Computed values

ωB97X-D3(BJ) run on the reactant complex of the gas-phase ligand exchange AlH(CH3)Cl + BH3 → AlH2Cl + BH2CH3, singlet finished: r_Al–C (bond cleaved in the reaction) = 1.93 angstrom, Mayer bond order of the reaction's scissile Al–C bond = 1.17, r_B–H (bond cleaved in the reaction) = 1.28 angstrom, Mayer bond order of the reaction's scissile B–H bond = 0.53, aluminum–hydrogen distance for the bond that the reaction forms = 1.75 angstrom, MBO of the Al–H bond that forms in the reaction = 0.42